the gas-phase RhH(CO)$_3$ + SiHCl$_3$ → RhH$_2$(SiCl$_3$)(CO)$_3$ oxidative addition transition state (S = 0 pathway) was studied in ωB97X-D3(BJ), where its imaginary frequency magnitude equals 18 cm^-1 and its net Hirshfeld charge on the first reactant moiety equals 0.01 e.
The point defect Se$_{\mathrm{C}}$ in cubic C [#227] (1 × 10²⁰ cm⁻³ defects in the +1 charge state, 1 unpaired electron each, excluding scattering by free carriers) was studied in r2SCAN + T-matrix and Boltzmann transport (remark: this method missed its lab check on dopants that give free carriers; leaves out scattering by the defect's spin or reorientation), where its relative lowering of the 300 K lattice thermal conductivity equals 84 % and its increase in inverse thermal conductivity at 300 K equals 2.2 m K/kW.
A recoil event initiated on the sulfur sublattice of MoS$_2$ (molybdenum sulfide) (2H, bonded to 3 Mo, 150-atom periodic cell, 0 K, lattice optimised with r2SCAN+rVV10, four-index PKA direction [-0.18 -0.82 1 0.12], 50° from the closest bond, path 0.8 Å from the Mo atom lying 3.9 Å ahead, E$_R$ = 24.8 eV (single run)) was studied in r2SCAN molecular dynamics, where its kinetic energy of the primary knock-on atom at 3.7 fs equals 23.51 eV, its kinetic energy of the primary knock-on atom at 5.61 fs equals 21.93 eV, its kinetic energy of the primary knock-on atom at 8.62 fs equals 18.89 eV, its kinetic energy of the primary knock-on atom at 11.87 fs equals 16.25 eV, its kinetic energy of the primary knock-on atom at 17.8 fs equals 12.76 eV and its kinetic energy of the primary knock-on atom at 26.74 fs equals 5.57 eV.
Cr on Si's site in Si2N2O [Cmc21] (charge +1, spin 1/2, about C1 symmetry, nucleus: Si with 1 O at 1.61 Å and 3 N at 1.71 to 1.75 Å, 3.12 Å from the atom with the most spin) was studied in HSE06 (remark: the isotropic part lacks core polarization), where its ²⁹Si principal hyperfine coupling constant (smallest in magnitude) equals -19.2 MHz, its intermediate-magnitude principal value of the ²⁹Si hyperfine tensor equals -19.6 MHz and its largest-magnitude principal value of the ²⁹Si hyperfine tensor equals -24.5 MHz.
Li$_{\mathrm{Ga}}$–F$_{\mathrm{N}}$ in wurtzite GaN (charge +1, spin 1/2, about Cs symmetry, nucleus: N with 4 Ga at 1.94 to 1.95 Å, 3.0 Å from the atom with the most spin) was studied in r2SCAN on HSE06 geometries (remark: in a test radical the isotropic part was over 25% off the all-electron value), where its isotropic ¹⁴N hfcc equals 4.17 MHz and its nitrogen-14 anisotropic hyperfine parameter (A∥ − a)/2 equals 3.08 MHz.
the reaction RuCl(CO)* → Ru(CO)* + Cl* on Al/Ru-terminated RuAl(110) was studied in r2SCAN+rVV10//rev-vdW-DF2 (remark: the same calculation in rev-vdW-DF2 missed its lab check; the slab's lower magnetic state isn't used), where its energy barrier for the surface reaction from the adsorbed initial state equals 0.62 eV.
Within r²SCAN, an O atom (bonded to 1 Ga and 2 Zn; 2.56 Å from the defect) at an O vacancy holding one H (charge -1; as H on metal; the missing O was bonded to 1 Ga and 3 Zn; nearest metals Ga at 1.7 Å, Zn at 1.8 Å, Zn at 2.3 Å, Zn at 2.6 Å and Zn at 3.1 Å) in amorphous GaZnO_x (Ga/Zn = 1/5) (remark: not checked against measurements; a learned potential made the glass; it may ionize in a larger cell; metals trap two of the electrons, and in HSE06 such forms are almost never as stable as charge +1; without the cell's charged background, about 0.2 eV higher per unit of positive charge; with the core hole its sign may differ) is found to have an O 1s XPS binding energy shift (initial-state approximation) referenced to the mean of all O sites in the defect-free film of -0.51 eV and a ΔE$_B$(O 1s, initial state) with respect to the same site in the defect-free cell of -0.19 eV.
Within HSE06, the point defect Ir$_{\mathrm{Al}}$ in cubic InAl$_3$As$_4$ (indium aluminum arsenide) [#215] (ordered phase of the alloy) is found to have a lowest stable defect charge state of -2 e.
amorphous TiSi with one added Ge atom (geometry-optimized from the largest cavities, site average) was studied in PBEsol on r2SCAN geometries (remark: not checked against measurements; a learned potential made the glass), where its heat of solution relative to bulk Ge equals 0.37 eV.
gaseous Co(CO)2(NO)(py) (name: dicarbonyl(nitrosyl)(pyridine)cobalt) was studied in G0W0@ωB97X-D3(BJ)//ωB97X-D3(BJ) (remark: not checked against measurements; spin-contaminated), where its vertical ionization energy from occupied level 13 (counted from the HOMO, degenerate levels as one) equals 13.8 eV, its vertical ionization energy from occupied level 14 (counted from the HOMO, degenerate levels as one) equals 14.2 eV, its vertical ionization energy from occupied level 15 (counted from the HOMO, degenerate levels as one) equals 14.4 eV, its vertical ionization energy from occupied level 16 (counted from the HOMO, degenerate levels as one) equals 14.7 eV, its vertical ionization energy from occupied level 17 (counted from the HOMO, degenerate levels as one) equals 14.7 eV and its vertical ionization energy from occupied level 18 (counted from the HOMO, degenerate levels as one) equals 14.8 eV.
Within LAK on r2SCAN geometries, a Ga atom (neighbours O at 1.86, 1.90, 1.92, 1.97 and 1.99 Å; nearest metal Ga at 2.95 Å; 3.68 Å from the defect) at an O vacancy holding one H (charge 0; as H on metal; the missing O was bonded to 3 Ga; nearest metals Ga at 1.9 Å, Ga at 2.2 Å, Ga at 2.3 Å, Ga at 3.0 Å and Ga at 3.5 Å) in Ga$_2$O$_3$ in the amorphous phase (remark: a learned potential made the glass; this form is never the stable one in HSE06) is found to have a site-projected s spin magnetisation (PAW sphere) of 0.002 electrons, a p-electron spin moment of the atom within its PAW sphere of 0.002 electrons and a d-projected spin population within the atomic PAW sphere of 0.001 electrons.
An Al atom (bonded to 4 O at 1.72 to 1.90 Å; 3.2 Å from the defect's centre; 5.9 Å into the amorphous Al2O3 from the other interface) at an O vacancy (charge +2; 6.7 Å into the amorphous Al2O3 from the interface) in a stack of Al2O3 on Si(001) was studied in HSE06 ΔSCF (remark: atoms' shifts narrowly missed their lab check; one small model of the interface; includes a wider rearrangement of the stack; atoms move off their sites; the frozen core made Al's shifts 12% off in test molecules), where its Al 2p BE shift vs. the same atom without the defect equals 1.26 eV.
Within DD-PBE0 on HSE06 geometries, the point defect Co$_{\mathrm{i}}$ in Ge-I (at the measured lattice, charge +1, spin 1, about Td symmetry, nucleus: Ge with 4 Ge at 2.44 to 2.45 Å, 4.98 Å from the atom with the most spin, mean of 4 alike) is found to have a site spin magnetisation (Voronoi-cell integration) of -0.001 electrons.
GaN:In (16.7 cat%), layered hexagonal structure with the layers fixed flat (+3% biaxial strain relative to the wurtzite phase's (0001) plane, one Ga$_{40}$In$_8$N$_{48}$ SQS cell) was studied in HSE06 on r2SCAN+rVV10 geometries (remark: not checked against measurements), where its ΔE relative to the wurtzite film equals 421.7 meV per formula unit.
CoCl$_2$* dissociation to CoCl* and Cl* on the Co/Si-terminated CoSi(100) surface at a preadsorbed CH$_3$ coverage of 6.8 nm⁻² (cell cross-section 1.17 nm^2) was studied in RPBE//rev-vdW-DF2 (remark: the layer rearranges into a higher form than its reference, and a lower one may exist; the barrier may be too high, as the path starts above the reactants' lowest state), where its energy barrier for the surface reaction from the adsorbed initial state equals 0.50 eV and its transition-state energy relative to the separately adsorbed products equals 0.84 eV.
Within rev-vdW-DF2//r2SCAN+rVV10, the ligand transfer F* + Zn(CH3)2 → CH3* + ZnF(CH3), which hands CH3 to a top Al atom (originally bonded to 2 O and 2 F) on fluorinated α-Al2O3(0001), with 10.2 F per nm² (1.37 nm² cell) (remark: not checked against measurements; the starting site has a lower form) is found to have a ΔE of the deepest bound state found vs. the separated reactants of -1.03 eV and a ΔE$_{rxn}$ from the most strongly bound state found to the separated products of 1.51 eV.
An O atom (bonded to 2 In and 1 Ga; 3.19 Å from the defect) at an O vacancy with one H 2.3 Å away (charge -1; as H on metal; the missing O was bonded to 2 In and 2 Zn; the metals nearest to the vacant site are Zn at 1.6 Å, In at 1.8 Å, Zn at 1.9 Å, In at 2.3 Å and Ga at 3.4 Å) in amorphous InGaZnO4 (cooled at 270 K/ps) was studied in LAK on r2SCAN geometries (remark: such values missed their lab check; a learned potential made the glass; it may ionize in a larger cell; metals trap two of the electrons, and in HSE06 such forms are almost never as stable as charge +1), where its ¹⁷O NMR quadrupolar coupling parameter C_Q equals 4.14 MHz.
the wet-etch reaction in which aqueous F⁻ breaks the Si-Si bond of silicon modeled as a SiH$_2$(SiH$_3$)-SiH$_3$ cluster (no additional explicit waters, 1 M etchant, associative pathway) was studied in DLPNO-CCSD(T)/CBS//B3LYP-D4 plus ωB97M-V/SMD solvation (remark: this method missed its lab check; rough, as its top isn't a saddle; with so few waters the barrier may be far off), where its ΔG‡ at 25 °C (maximum rise in G from the reactants or any prior minimum) equals 50.4 kJ/mol and its log10 of the per-bond transition state theory rate in s⁻¹ at 25 °C in 1 M etchant equals 4.0.
Ga on Hf's site near the interface of amorphous HfO2 on amorphous InGa3Zn2O8 (5.8 Å into the amorphous HfO2 from interface 2, at a site bonded to 7 O) was studied in HSE06 (remark: one site in one model; shallow levels aren't counted; includes a wider rearrangement of the stack), where its stable charge state at the a-InGa$_3$Zn$_2$O$_8$ VBM equals 1 e and its stable charge state at the CBM of amorphous InGa$_3$Zn$_2$O$_8$ equals -1 e.
the Y_Hf substitutional defect in the Mo(110)/m-HfO$_2$(010)/Mo(110) heterostructure (2.6 Å from the outermost atomic plane of the electrode at interface 1, coordinated by 1 Mo and 5 O, 9.4×10¹³ cm⁻²) was studied in r²SCAN (remark: one site in one model), where its defect-to-electrode electron transfer (Bader charge analysis) equals -0.21, its nearest-neighbor distance of the Y atom, to O equals 2.150 angstrom and its net atomic charge of Y from Bader analysis equals 2.08 e.
Li$_{\mathrm{Al}}$–B$_{\mathrm{Al}}$ in wurtzite AlN (charge 0, spin 1, about C1 symmetry, nucleus: Al with 4 N at 1.87 to 1.96 Å, 1.96 Å from the atom with the most spin) was studied in PBEsol on HSE06 geometries (remark: the isotropic part lacks core polarization), where its isotropic component of the aluminum-27 hyperfine interaction equals -10.4 MHz and its ²⁷Al dipolar hyperfine coupling b (A$_∥$ = a$_{iso}$ + 2b) equals 0.33 MHz.
Within r²SCAN, N interstitial migration in hexagonal Ti$_2$AlC (titanium aluminum carbide) [#194] ((001) in-plane diffusion, highest-lying saddle configuration, nitrogen neighboured by 1 Al and 2 Ti) is found to have a partial charge on nitrogen from Bader analysis of -1.92 e and a N Bader volume of 14.3 Å3.
gaseous Al2Me6 (name: trimethylaluminium dimer) was studied in G0W0@ωB97X-D3(BJ)//ωB97X-D3(BJ), where its vertical ionization energy from occupied level 1 (counted from the HOMO, degenerate levels as one) equals 9.9 eV.
Within PBEsol on HSE06 geometries, P$_{\mathrm{Si}}$–N$_{\mathrm{O}}$ in zircon (ZrSiO$_4$) (charge +1, spin 1/2, about Cs symmetry, nucleus: Zr with 7 O at 2.12 to 2.42 Å and 1 N at 2.33 Å, 2.33 Å from the atom with the most spin) (remark: the isotropic part is numerically unsure by about 3 MHz; the isotropic part lacks core polarization) is found to have an a$_{iso}$(⁹¹Zr) of 6.59 MHz.
Within r2SCAN+rVV10//rev-vdW-DF2, Co(CO)$_3$(NO)_ad → Co(CO)$_3$_ad + NO_ad on Cl-precovered CoSi$_2$(111) (Si-term., 8.1 Cl_ad/nm²) (cell cross-section 1.12 nm^2) (remark: the same calculation in rev-vdW-DF2 missed its lab check on clean surfaces' barriers; the surface itself rearranges; the clean surface's value is doubtful; only an estimate, as no saddle converged) is found to have a ΔE$_a$,app (covered − clean), with gas-phase reference states of 2.05 eV.
Zr(CH3O)(MeCp)2(CH2) adsorbed on Al-terminated D023-ZrAl3(110) was studied in optB88-vdW//rev-vdW-DF2 (remark: the same calculation in rev-vdW-DF2 missed its lab check), where its formation energy (reference phases: Zr(s), CH$_4$(g), H$_2$O(g), H$_2$(g)) equals 9.08 eV.
An H atom (neighbours Zn at 1.72 Å (which has 4 O), In at 1.93 Å (3 O); nearest O at 2.43 and 2.47 Å) at an O vacancy holding one H (charge 0; as H on metal; the missing O was bonded to 2 In, 1 Ga and 1 Zn; nearest metals In at 2.0 Å, Zn at 2.2 Å, Ga at 2.4 Å, In at 2.9 Å and Ga at 3.5 Å) in amorphous In-Ga-Zn oxide (In:Ga:Zn = 2:3:1) was studied in HSE06 on r2SCAN geometries (remark: not checked against measurements; a learned potential made the glass; it may ionize in a larger cell; this form is never the stable one in HSE06), where its ¹H Fermi contact hyperfine coupling equals 100 MHz, its ¹H hyperfine interaction along the principal axis of weakest coupling equals 97.0 MHz, its A$_{mid}$(¹H) (hyperfine principal value of intermediate magnitude) equals 98.0 MHz and its largest-magnitude principal value of the ¹H hyperfine tensor equals 105 MHz.
Within r2SCAN on r2SCAN+rVV10 geometries, an N atom (bonded to 2 C and Hf) of intact adsorbed HfCp(NMe2)3 on bare bixbyite In2O3(111) (coverage 0.56 per nm²) (remark: at best metastable, as a reacted form is lower) is found to have a ground-state Bader charge of N of -1.27 e, a final-state Bader charge of N, including the core-hole charge of -1.20 e and an extra electrons in the adsorbate's Bader volumes with the core hole relative to the ground state (overestimate of charge transfer) of 0.16.
An F atom (in a molecule with no bond to the surface; bonded to H; accepting an H bond from O, donating an H bond to O) of intact adsorbed HF on Si(100)-(2×1) with one OH and one H coadsorbed on each dimer in a non-alternating arrangement along the row (at a coverage of 0.85/nm²) was studied in PBEsol ΔSCF on r2SCAN+rVV10 geometries (remark: the surface is metastable, as it has a lower form), where its F 1s core-level binding energy (CLBE, from the surface's pre-adsorption vacuum level, aligned to one measured peak) equals 690.83 eV.
gaseous Ru(CO)4(OH2) (name: aquatetracarbonylruthenium) was studied in binary-encounter-Bethe (BEB) theory on G0W0 levels//ωB97X-D3(BJ) (remark: not checked against measurements), where its total electron ionization (EI) cross-section maximum equals 21.0 Å² and its energy of the electron-impact ionisation cross-section maximum equals 87 eV.
Ir on Ti's site in tetragonal SrTiO3 [I4/mcm] (charge +2, spin 3/2, about C1 symmetry, nucleus: O with 1 Ir at 1.91 Å, 1 Ti at 2.08 Å and 2 Sr at 2.68 to 2.77 Å, 1.91 Å from the atom with the most spin, mean of 2 alike) was studied in HSE06 (remark: some of the distortion may be the host's own), where its ¹⁷O isotropic hyperfine coupling constant equals -4.47 MHz, its axial component of the ¹⁷O hyperfine tensor, (A∥ − A$_{iso}$)/2 equals 5.49 MHz, its ¹⁷O C$_Q$ equals -5.26 MHz, its asymmetry parameter η equals 0.01, its site spin magnetisation (Voronoi-cell integration) equals 0.191 electrons and its l = 0 projected spin population in the atom's PAW sphere equals 0.003 electrons.
Within PBEsol on rescaled r2SCAN geometries (VASP), substitutional Zn solute on the Cd site at the (0001) deformation fault (I2) in hexagonal CdSe (cadmium selenide) [#186] (in the q = 0 charge state) (remark: not checked against measurements) is found to have a segregation energy at the site closest to the fault plane (negative = bound) of -0.005 eV and a ΔE$_{seg}$ (most favorable site near the fault, negative = segregation favored) of -0.008 eV.